- CuAlTe2 (R3m), +4.5% uniaxial strain along [1-100]: DFT-r2SCAN mean transverse normal strain -1.289 %